First-principles data

Crystal, Symmetry, Case, Theory, Result, experiment
defect chalcopyrite ZnGa2S4, -, -, r2SCAN+D4, magnetic moment per atom 0.0 μB/atom, -
CsCaBi, "P4/nmm, #129", -, DFT (PBE), magnetic moment per atom 0.0 μB/atom, -
ZrVF6, Fm-3m, bands: r2scan, r2SCAN meta-GGA, bandwidth W of the frontier d states 0.42 eV; t_max (frontier d bands) 0.053 eV; energy spread of the frontier d-orbital levels 0.00 eV, -
Na2Ba4W2O11, "Amm2, #38", -, HSE06 hybrid DFT, "calculated smallest direct band-gap energy E_g,dir 4.88 eV", -
Ir2Cu, "P-6m2, #187", -, r2SCAN meta-GGA, magnetic moment per atom 0.0 μB/atom, -
BiGaO3, Cm, -, r2SCAN meta-GGA, "calculated smallest direct band-gap energy E_g,dir 3.44 eV", -
AgAuCl2, "C2/m, #12", -, r2SCAN+rVV10, magnetic moment per atom 0.0 μB/atom, -
Ca2BN2Cl, "R-3m, #166", -, HSE06 hybrid DFT, ΔE_f -1.6 eV atom⁻¹, -
NaSi, "P-43n, #218", -, r2SCAN meta-GGA, formation energy with respect to competing phases -59 meV atom⁻¹, -
Ca3Mn2P2F4, I4/mmm, -, r2SCAN meta-GGA, ΔE_f -2.8 eV atom⁻¹, -
BaCa(CO3)2, P-6c2, -, r2SCAN meta-GGA, density ρ 3.44 g/cm3; cohesive energy of the solid 6.06 eV atom⁻¹, "BaCa(CO3)2 (barytocalcite, P21/m): density = 3.66 g/cm³ (measured specific gravity, natural mineral)"
MgCr3S4, "C2/c, #15", -, r2SCAN meta-GGA, magnetic moment per atom 0.0 μB/atom, -